First-principles data

Ti<sub>2</sub>CuSn in #139 by r2SCAN meta-GGA → volume 16.6 Å³/atom
spinel MgAl<sub>2</sub>S<sub>4</sub> by r2SCAN meta-GGA → bulk modulus 87 GPa
FeCoAs<sub>2</sub> in #11 by r2SCAN meta-GGA → density 8.16 g/cm³, energy above competing phases 100 meV/atom, cohesive energy 3.92 eV/atom, states at Fermi level 0.40 per eV per atom
MgTi5Cr6Ge6 in Amm2 by r2SCAN meta-GGA → largest atomic moment 2.60 μB, magnetisation 0.50 T, size of the spin polarisation at Fermi level 14 %, lead of parallel spins over the best other order 53 meV per magnetic atom